DFT results

Compound & Space group & Case & Functional & Remark & Work function Φ [eV] \\
\hline
ZrTaC2 & R-3m & (10-10) surface, 5.6 Å film & DFT (PBE) & - & 4.07 \\
CuAuSn & - & slab model of the (001) surface, about 13 Å thick ({001} on the underlying tetragonal axes), with Sb for the outermost Sn & r2SCAN meta-GGA & - & 4.81 \\
TaNiAl$_2$ & I$\bar{4}$m2 & (100) surface plane, 7.5 Å film & DFT (PBE) & - & 4.10 \\
ScSbSTe$_2$ & Cm & 2D sheet, 2 layers & PBE+D3(BJ) & doubtful & 4.70 \\
yuanjiangite (AuSn) & - & (10$\bar{1}$0) surface plane, 11.5 Å film & r2SCAN+D3(BJ)-ATM & - & 4.40 \\
D022 vanadium trialuminide & - & (100) surface plane, 5.7 Å film & vdW-DF & - & 4.16 \\
tungsten(IV) selenide & - & vanadium at the W position in a sheet, 1 in 12 & DFT (PBEsol) & - & 5.24 \\
WGeSi & Cmcm & (100) surface plane, 9.2 Å film & DFT-LDA & - & 4.66 \\